Calculated properties

| Formula | Case | Method | Remark | Result |
|---|---|---|---|---|
| polar orthorhombic (Pca21) ZrO2 with Ti on 12.5% of the cation sites | (111) film at 0% biaxial strain, one quasi-random Zr28Ti4O64 cell | PBEsol | not checked against measurements | computed band gap E_g (counting any defect levels) 2.96 eV |
| polar orthorhombic (Pca21) Hf0.5Zr0.5O2 | clamped to the polar phase's (101) plane at +2% biaxial strain, in its own lowest orientation, one quasi-random Hf16Zr16O64 cell | LDA | not checked against measurements | computed band gap E_g 3.96 eV |
| non-polar orthorhombic (Pbcn) HfO2 with Sc on 6.25% of the cation sites and W on 3.12% of the cation sites | stress-free, one quasi-random Hf29Sc2WO64 cell | HSE06 on r²SCAN+rVV10 geometries | not checked against measurements | computed band gap E_g (counting any defect levels) 4.49 eV |
| Sr/Nb co-substituted Pca2₁ ZrO2 (Sr on 3.12% of cation sites, Nb on 6.25% of cation sites) | σ = 0, single SQS configuration, Zr29Nb2SrO64 | HSE06 on r²SCAN+rVV10 geometries | not checked against measurements | computed band gap E_g (counting any defect levels) 4.62 eV |
| layered hexagonal (held flat) AlN with Mg on 16.7% of the cation sites and Ti on 16.7% of the cation sites | clamped to the wurtzite phase's (0001) plane at +1% biaxial strain, one quasi-random Al32Mg8Ti8N48 cell | HSE06 on r²SCAN+rVV10 geometries | this method missed its lab check | computed band gap E_g (counting any defect levels) 1.45 eV |
| a 4-layer stack of GaSe in AbbA CaaC AccA CbbC stacking | sites lettered from the bottom, anions in capitals | HSE06 on r²SCAN+rVV10 geometries | not checked against measurements | computed band gap E_g 2.13 eV |
| Be/Si co-doped zinc-blende AlN (4.17% Be and 4.17% Si, as fractions of cation sites) | σ = 0, single SQS configuration, Al44Be2Si2N48 | r²SCAN+rVV10 | the same calculation in HSE06 missed its lab check | computed band gap E_g (counting any defect levels) 3.31 eV |
| B1-phase GaN with Zn occupying 12.5% and W occupying 4.17% of cation sites | σ = 0, single SQS configuration, Ga40Zn6W2N48 | r²SCAN | the same calculation in HSE06 missed its lab check | computed band gap E_g (counting any defect levels) 1.40 eV |
| ZrO2 (Pca2₁) | (101)-oriented layer strained biaxially by 0%, whole-crystal polarization flip by way of the tetragonal polymorph | HSE06 on r²SCAN+rVV10 geometries | - | computed band gap E_g (at the transition state) 5.85 eV |
| a bilayer of GaSe-type Ga2SSe (Se-Ga-Ga-S from the bottom) on ZrS2 in AbC AccA stacking | sites lettered from the bottom, anions in capitals, strained to a common lattice | HSE06 on r²SCAN+rVV10 geometries | not checked against measurements | computed band gap E_g 1.26 eV |
| wurtzite AlN with Mg on 16.7% of the cation sites and Zr on 16.7% of the cation sites | (0001) film at -3% biaxial strain, one quasi-random Al32Mg8Zr8N48 cell, uniform polarization reversal through the layered hexagonal structure | HSE06 on r²SCAN+rVV10 geometries | - | computed band gap E_g (at the transition state) 2.05 eV |
| bilayer heterojunction with a PtSe2 top layer and a polar CuBiP2S6 bottom layer | √3×√3 on 1×1, 30° twist, polar layer lattice-matched by strain, its polarization P directed toward PtSe2, contact at its Cu-side surface | HSE06 on r²SCAN+rVV10 geometries | not checked against measurements | computed band gap E_g 1.94 eV |
| P21/c Hf0.5Zr0.5O2 with 12.5% of the cations replaced by Tm, charge-balanced by O vacancies at 3.12% site concentration | σ = 0, single SQS configuration, Hf14Zr14Tm4O62 | HSE06 on r²SCAN+rVV10 geometries | not checked against measurements; 4f levels left out | computed band gap E_g (counting any defect levels) 5.13 eV |
| antipolar orthorhombic (Pbca) ZrO2 with Y on 12.5% of the cation sites and compensating vacancies on 3.12% of the O sites | clamped to the polar phase's (001) plane at 0% biaxial strain, in its own lowest orientation, one quasi-random Zr28Y4O62 cell | HSE06 on r²SCAN+rVV10 geometries | not checked against measurements | computed band gap E_g (counting any defect levels) 5.25 eV |
| BaTiO3 (perovskite) with 2 K_Ba and 1 O-site vacancy per 8 f.u. | energetically most favorable arrangement found, stress-free monoclinic cell (Cm) | DD-PBE0 on r²SCAN+rVV10 geometries | not checked against measurements | computed band gap E_g 3.84 eV |
| Zr-doped Sr5Ti4O13 (Ruddlesden-Popper phase, 2 Ti replaced per 2 formula units) | lowest arrangement found, stress-free, space group Cc | DD-PBE0 on r²SCAN+rVV10 geometries | not checked against measurements | computed band gap E_g 3.59 eV |
| polar orthorhombic (Pca21) Hf0.5Zr0.5O2 with Sc on 9.38% of the cation sites and V on 9.38% of the cation sites | stress-free, one quasi-random Hf13Zr13Sc3V3O64 cell | HSE06 | not checked against measurements | computed band gap E_g (counting any defect levels) 3.38 eV |
| periodic (101) heterostructure of rutile-structured TiO2 and HfO2 | P21/c symmetry, alternating blocks of 3 and 1 cation planes, mechanically free | r²SCAN+rVV10 | not checked against measurements; the rutile cell can't hold a distortion that may lower it | computed band gap E_g 2.39 eV |
| AlInS3 quintuple layer of α-In2Se3 type (S-In-S-Al-S from the top) | relaxed starting from the polar arrangement, bottom metal 4-fold, top metal 6-fold coordinated | PBEsol with spin-orbit coupling | not checked against measurements; another form is lower than the polar one | computed band gap E_g 1.56 eV |
| CuGaP2S6 monolayer isostructural with monolayer CuInP2S6 | P up, relaxed from a polar starting geometry | r²SCAN | not checked against measurements; another form is lower than the polar one | computed band gap E_g 1.85 eV |
| O-deficient orthorhombic Pca2_1 Hf0.5Zr0.5O2 with uncompensated vacancies on 3.12% of the O sites | ε_xx = ε_yy = -2% referred to the polar phase's (001) plane, this phase's own lowest-energy orientation, one SQS realization, Hf16Zr16O62 | r²SCAN | not checked against measurements | computed band gap E_g (counting any defect levels) 1.69 eV |
| monoclinic (P21/c) ZrO2 with V on 12.5% of the cation sites and N on 6.25% of the anion sites | stress-free, one quasi-random Zr28V4O60N4 cell | HSE06 on r²SCAN+rVV10 geometries | not checked against measurements | computed band gap E_g (counting any defect levels) 3.67 eV |
| B1-phase AlN with Li occupying 4.17% and Hf occupying 8.33% of cation sites | σ = 0, single SQS configuration, Al42Hf4Li2N48 | LDA | the same calculation in HSE06 missed its lab check | computed band gap E_g (counting any defect levels) 1.89 eV |
| antipolar orthorhombic (Pbca) ZrO2 co-doped with 12.5 cat.% Al and 6.25 cat.% W | σ = 0, single SQS configuration, Zr26Al4W2O64 | r²SCAN | not checked against measurements | computed band gap E_g (counting any defect levels) 2.69 eV |
| polar orthorhombic (Pca21) HfO2 with Al on 6.25% of the cation sites and Ta on 6.25% of the cation sites | (001) film at 0% biaxial strain, one quasi-random Hf28Al2Ta2O64 cell, uniform polarization reversal with oxygen crossing the cation planes, through Pbcm | HSE06 on r²SCAN+rVV10 geometries | - | computed band gap E_g (at the transition state) 5.33 eV |
| an α-In2Se3-type monolayer of AlInSSe2 (Se-Al-S-In-Se from the bottom) | relaxed from a polar start, fourfold metal below and sixfold above | PBEsol with spin-orbit coupling | not checked against measurements | computed band gap E_g 0.98 eV |
| polar orthorhombic ZrO2 doped with 3.12% Ca (cation-site basis) with both compensating (1.56%) and uncompensated (3.12%) vacancies on the O sites | σ = 0, Zr31CaO61 SQS (one configuration), lowest path found for P reversal of 32 f.u., no constraint on the path | HSE06 on r²SCAN+rVV10 geometries | - | computed band gap E_g (at the transition state) 2.06 eV |
| wurtzite Zn0.67Mg0.33O:Ti with 4.17% cation-site substitution and 4.17% of cation sites vacant for charge compensation | σ = 0, Zn28Mg16Ti2O48 SQS (one configuration), lowest path found for P reversal of 48 f.u., no constraint on the path | HSE06 on r²SCAN+rVV10 geometries | - | computed band gap E_g (at the transition state) 3.58 eV |
| 8-formula-unit SrZrO3 perovskite supercell with 1 Cd substituted for Sr | zero-stress geometry, Pm | LDA | not checked against measurements | computed band gap E_g 3.75 eV |
| polar orthorhombic (Pca21) HfO2 with La on 6.25% of the cation sites and compensating vacancies on 1.56% of the O sites | (111) film at -2% biaxial strain, one quasi-random Hf30La2O63 cell, uniform polarization reversal with the polar and spacer layers swapping roles | HSE06 on r²SCAN+rVV10 geometries | - | computed band gap E_g (at the transition state) 5.28 eV |
| (Si, Ce)-codoped t-Hf0.5Zr0.5O2 (P42/nmc) with dopants on 6.25% and 6.25% of cation sites, respectively | σ = 0, single SQS configuration, Hf14Zr14Si2Ce2O64 | HSE06 | not checked against measurements; the tetragonal cell is distorted, and is tetragonal only on average | computed band gap E_g (counting any defect levels) 4.10 eV |
| TiO2 in the rutile structure with Ti partially replaced by V and Li (3 and 1, respectively, in 16 formula units) | most stable of the configurations tested, unstressed, P1 space group | HSE06 on r²SCAN+rVV10 geometries | not checked against measurements | computed band gap E_g 2.85 eV |